WMoSe2Te2 (P-6m2), neutral Mo-on-W antisite, under -0.75% of biaxial strain in the (0001) plane (on the ordered crystal's own axes), 24-atom cell
functional: r2SCAN+rVV10
calculated largest spacing between adjacent energy levels near the Fermi level: 0.671 eV
calculated energy gap between occupied and unoccupied states: 0.671 eV

WMo2C3 (No. 187), niobium-for-molybdenum substitution (Nb_{Mo}), dopant: Nb, 25%
functional: DFT-r2SCAN
DOS within ~0.4 eV of E_F: 0.277 states/eV per atom

Ta2GaC MAX phase (P63/mmc), N substituting for C, 1 in 8
functional: DFT-PBEsol
DOS within ~0.4 eV of E_F: 0.360 states/eV per atom

ordered Zn0.25Hg0.75S (No. 215)
functional: DFT-PBEsol
theoretical density: 6.942 g/cm3
average nearest-neighbor distance: 2.416 Å
a-axis length: 5.751 Å
mean bond length at the Zn site for 4-fold coordination: 2.339 Å
mean bond length at the Hg site for 4-fold coordination: 2.545 Å